Simulation summary

* SrV$_2$As$_2$ (P$\bar{3}$m1), on the lattice of SrMn2As2: PBEsol near-Fermi-level density of states (DOS, window half-width ≈ 0.2 eV) 0.631 states/eV per atom, maximum spin magnetic moment on a single atom 0.680 Bohr magnetons
* Co3CdN (Pm-3m): revPBE near-Fermi-level density of states (DOS, window half-width ≈ 0.2 eV) 0.950 states/eV per atom, electron spin polarization in an energy window around E$_F$ -60.62 %, maximum spin magnetic moment on a single atom 1.163 Bohr magnetons
* W$_2$MoPd$_3$Si$_3$ (I4mm), on the lattice of W2MoGe3Si3: r2SCAN near-Fermi-level density of states (DOS, window half-width ≈ 0.2 eV) 0.856 states/eV per atom
* HfZrB2 (P4/mmm), on the lattice of HfZrC2: r2SCAN near-Fermi-level density of states (DOS, window half-width ≈ 0.2 eV) 0.478 states/eV per atom, Fermi velocity averaged over the Fermi surface 7.413 10⁵ m/s
* NbAl (Cmmm): r2SCAN near-Fermi-level density of states (DOS, window half-width ≈ 0.2 eV) 0.400 states/eV per atom
* SnCuO2, sheet, -1.2% uniaxial strain in its plane, at right angles to a shortest lattice vector: PBE+D3(BJ) (remark: doubtful) near-Fermi-level density of states (DOS, window half-width ≈ 0.2 eV) 0.238 states/eV per atom, energy relative to the unstrained structure 0.986 meV/atom
* NiFe (P4mm), started as P4mm: PBE near-Fermi-level density of states (DOS, window half-width ≈ 0.2 eV) 0.766 states/eV per atom, electron spin polarization in an energy window around E$_F$ -46.55 %, maximum spin magnetic moment on a single atom 2.656 Bohr magnetons [measured: Fe0.5Ni0.5 (alloy, Fm-3m): ordered moment = 2.54 μB (single crystal, for Fe, 300 K, disordered, neutron scattering)]
* PtCuAl3 (P3m1), +2% biaxial strain in the (0001) plane: PBE near-Fermi-level density of states (DOS, window half-width ≈ 0.2 eV) 0.190 states/eV per atom, half-trace of the in-plane stress tensor (compression negative) 4.882 GPa